First-principles data

amorphous Nb2O5, reaction Nb-O + NH3 → Nb-NH2 + H-O of one molecule with one Nb-O bond, at one 3.39 Å bond picked for a low transition state, with the attacked Nb bonded to 5 O, and the leaving O to 2 Nb at angles of 113° and 134° to the bond, at the transition state; r2SCAN+rVV10 (remark: a learned potential made the glass; other bonds change too; the attacked bond doesn't fully break); Bader charge on the attacked Nb atom: 2.77 e; leaving O Bader charge: -1.26 e; Bader charge of the nitrogen from the molecule: -1.40 e; Bader charge q(H) of the transferred atom: 0.64 e